Simulation summary

crystal, space group, system, method, remark, result
NiAgO₂, -, "slab cut parallel to the (001) plane, thickness: approx. 7 Å, indexing: ordered cell", HSE06, doubtful, computed band gap 1.26 eV
Nb2O5, P-1, "Ge substituting for Nb, 1 in 8", HSE06, -, ΔE_sub 6.36 eV
MgHgSe2, P21/m, "neutral H interstitial, 32-atom cell, from the pure elements", optB88-vdW, doubtful: it includes the strain energy of another functional's geometry, ΔE_f 1.37 eV
orthorhombic Ba₄Pd₈As₄BiSb₃, "Amm2, #38", -, r²SCAN, -, Bi–neighbour distance averaged over the 6 closest atoms 2.885 Å
trigonal ordered BeZn₂S₀.₅Se₂.₅, "P3m1, #156", "Se_S (q = 0) center, 48-site supercell", GGA-PBEsol, -, computed max. energy gap near E_F 1.796 eV; computed energy of the lowest unoccupied state relative to the highest occupied state 1.796 eV
tetragonal NbTiGe, "P4/nmm, #129", "(100) surface plane, thickness t = 10.8 Å", HSE06, -, mean density of states in a window of roughly ±0.2 eV centred on E_F 0.540 states/eV per atom
cubic In₂Zr₆N, "Fm3̄m, #225", "(111) surface plane, thickness t = 5.1 Å", GGA-PBEsol, -, specific surface energy 1.70 J/m2
CdAlInO4, Imma, -, GGA-PBEsol, -, V/N 12.1 Å³ per atom